We ran the Bethe-Salpeter equation (on r²SCAN's bands) on Ge₂Se₃Cl₂ (Cm, no. 8) and found that its energy of the first bright exciton relative to the lowest singlet exciton is 0.000 meV.
When LaPS (Pnma, no. 62) is calculated with r²SCAN+rVV10, the static relative permittivity is 16.4.